Simulation summary

When a neutral missing selenium atom (V_Se) (site 3 of 3) in MgPb4Se5 (C2/m) (30-atom supercell, elemental reference states) is calculated with DFT-PBEsol, the E_form is 2.40 eV.